compound & symmetry & case & theory & remark & result \\
\hline
BOC(CH3)(CHC(CH3)(O))* → acac* + B* on the Cu(111) surface & - & acac: acetylacetonate & harmonic transition-state theory on optB88-vdW//rev-vdW-DF2 & the same calculation in rev-vdW-DF2 missed its lab check on barriers & base-10 logarithm of the forward reaction rate constant in s⁻¹ at 200 °C -9.5; base-10 logarithm of the forward reaction rate constant in s⁻¹ at 300 °C -5.7; base-10 logarithm of the forward reaction rate constant in s⁻¹ at 400 °C -3.0; base-10 logarithm of the per-site reverse rate constant in s⁻¹ at 300 °C and unit coverages 9.8 \\
NiSi & Pnma, #62 & MnP-type cell with c > a > b, [010] shear loading on (001), otherwise stress-free & RPBE & the same calculation in r2SCAN missed its lab check; not well converged with the k-mesh, so an early peak may not be real & ideal shear strength τ_max (first peak of true stress vs. strain) 7.18 GPa \\
near-interface O vacancy in interface model 2 of SiO2 on Si(001) & - & 1.4 Å into the Si from interface 1, total charge 0, reaction: Si-Si + NH3 → Si-NH2 + H-Si & HISS + transition-state theory with a kT/h prefactor & one path at one site in one model; the bonds that change differ from those named; may include a change elsewhere in the stack; not checked against measurements & log₁₀ of the forward reaction rate (s⁻¹) including zero-point energy at 125 °C -2.2; log₁₀ of the forward reaction rate (s⁻¹) including zero-point energy at 400 °C 4.2; log10 of the reverse-reaction rate per second with zero-point vibrational energy correction, 125 °C 1.6; log10 of the reverse-reaction rate per second with zero-point vibrational energy correction, 400 °C 6.4 \\
bare anatase TiO2(101) & - & ordered monolayer of the phosphonic acid C11H25O3P (R-PO(OH)2 → RPO3H* + H*, R = undecyl, H* on a surface anion) & optB88-vdW on rev-vdW-DF2 geometries & not checked against measurements; a small difference, which magnifies errors & incremental reaction energy per added molecule (2.58 → 3.45 nm⁻², negative if exothermic) -3.3 eV \\
gaseous WOCl4(SMe2)⁻ & - & doublet, anion of: tetrachloro(dimethyl sulfide)oxotungsten & ωB97X-D3(BJ) & - & tungsten–oxygen distance 1.675 Å; shortest center-to-ligand W-Cl distance 2.366 Å; longest center-to-ligand W–Cl distance 2.388 Å; tungsten–sulfur distance 2.886 Å; smallest Cl–W–Cl bond angle 88 degrees; widest Cl–W–Cl angle 159 degrees \\
InGaZnO4 (amorphous, bare surface) & - & C atom (in C2H8NSi; bonded to 3 H and N; C-N 1.50 Å) of reacted SiH3(NMe2) (split into C2H8NSi (on O and Zn) and H (on Ga)), θ = 0.86 nm⁻² & r2SCAN on r2SCAN+rVV10 geometries & one small patch, and a learned potential made the glass; other products may be lower & ground-state Bader charge of C 0.26 e; Bader charge of C with the core hole (hole charge included) -0.82 e; adsorbate Bader electron gain in the core-hole state (overstates charge transfer) 0.14 \\
bare Ru(0001) & - & O atom (bonded to C, and to Ru of the surface; accepting an H bond from O) of intact adsorbed acetylacetone (enol), coverage 0.99 per nm² & r2SCAN on r2SCAN+rVV10 geometries & - & ground-state Bader charge of O -1.15 e; Bader charge of O with the core hole (hole charge included) -0.73 e; adsorbate Bader electron gain in the core-hole state (overstates charge transfer) 0.72 \\
tetragonal (P42/nmc) Hf0.5Zr0.5O2 with La on 6.25% of the cation sites, Y on 6.25% of the cation sites and compensating vacancies on 3.12% of the O sites & - & stress-free, one quasi-random Hf14Zr14La2Y2O62 cell & DFT (r2SCAN) & not checked against measurements & short lattice constant of the pseudocubic cell 5.146 Å; intermediate pseudocubic lattice constant 5.151 Å; pseudocubic long-axis length 5.186 Å \\
magnesium- and titanium-codoped wurtzite GaN, with 8.33% and 8.33% of cation sites occupied, respectively & - & (0001) film, εxx = εyy = 0%, single SQS cell (Ga40Mg4Ti4N48), single ferroelectric domain & DFT (r2SCAN) & not checked against measurements & e33 0.92 C m⁻²; e31 -0.40 C m⁻²; e15 -0.24 C m⁻²; e31,f -0.67 C m⁻² \\
an adlayer of atomic B on Ir(211) & - & 1.09 nm² cell & RPBE//rev-vdW-DF2 & - & ΔEf per adsorbate at 0.9 nm^-2 vs. BH3(g) and H2(g), mean -1.94 eV; ΔEf per adsorbate at 3.7 nm^-2 vs. BH3(g) and H2(g), mean -1.73 eV; ΔEf per adsorbate at 5.5 nm^-2 vs. BH3(g) and H2(g), mean -1.44 eV; ΔEf per adsorbate at 23.8 nm^-2 vs. BH3(g) and H2(g), mean -0.98 eV \\
TiAl3 & I4/mmm & Cl trapped at a vacancy of Al, the lowest of the inequivalent Al sites, Cl next to 4 Ti and 8 Al, including the vacancy's formation, Cl taken from HCl with release of H2, removed Al referred to the pure element & DFT (r2SCAN) & not checked against measurements & dissolution energy neglecting zero-point vibrations 2.28 eV; E_sol (with ZPE) 2.27 eV \\
uncovered (0001) face of cobalt & - & surface Co atom (bonded to 9 Co, and to Si and Cl of the adsorbate; 0.2 Å above the adsorbate-free surface's top heavy atom; one of 3 alike) beside reacted Si2Cl6 (split into Cl3Si2 (on Co) and 3 × Cl (on Co)), θ = 1.19 nm⁻² & RPBE ΔSCF on r2SCAN+rVV10 geometries & its lab check passed, but had no case like this; other products may be lower; about the mean of a spin-split line & cobalt 2p3/2 core-electron binding energy shift (ΔCEBE) from the same level in the substrate -0.17 eV \\
silicon–tungsten neutral-atom pair in isolation & - & pair energy minus the sum of the isolated-atom energies, lowest state found & scalar-relativistic LDA & not checked against measurements; lacks spin-orbit coupling, which matters here & interaction energy at a separation of 1.5 Å 9.121 eV; interaction energy at a separation of 1.6 Å 4.145 eV; interaction energy at a separation of 1.8 Å -1.294 eV; interaction energy at a separation of 2 Å -3.621 eV; interaction energy at a separation of 2.2 Å -4.120 eV \\
polar o-ZrO2 with 3.12% of the cations replaced by Ca and 1.56% of the O sites left vacant as compensation & - & ε = +2% (biaxial), (111) film, Zr31CaO63 SQS supercell, uniform P reversal, spacer and polar layers trading places & DFT-PBEsol & the same calculation in r2SCAN+rVV10 missed its lab check; real films switch at far lower fields & homogeneous-switching coercive field from the path's steepest slope, forward 5.8 MV/cm; intrinsic coercive field from the maximum slope of the switching path, backward 5.0 MV/cm \\
N on O's site in amorphous In-Zn oxide (In:Zn = 1:1) & - & at an O site originally bonded to Zn at 1.92 Å, Zn at 1.96 Å, Zn at 2.04 Å, In at 2.21 Å, Fermi level at the conduction band minimum, against ½N2 and ½O2 & HSE06 (relaxed in HSE06) & a learned potential made the glass; not checked against measurements, and a related check on crystals missed; one site in one model & formation energy of the defect in the 0 charge state 4.69 eV; formation energy of the defect in the -1 charge state 4.28 eV \\
Ta-doped InGaZnO4 (R3m, 25% of Ga sites substituted, 3.1×10²¹ cm⁻³) & - & ordered uncharged dopants in a crystal with separate gallium and zinc layers, r2SCAN-optimized lattice of the undoped material, spin-orbit effects ignored & DFT (r2SCAN) & not checked against measurements; dopant states pin the Fermi level, so the carrier count is an estimate & mean energy of the second-lowest majority-spin Ta d level in the conduction band (above the valence band edge) 4.53 eV; bottom of the second-lowest majority-spin Ta d level in the conduction band (above the valence band edge) 4.12 eV; top of the second-lowest majority-spin Ta d level in the conduction band (above the valence band edge) 5.06 eV; filling of the second-lowest majority-spin Ta d level in the conduction band 2 %; share on Ta of the second-lowest majority-spin Ta d level in the conduction band 61 % \\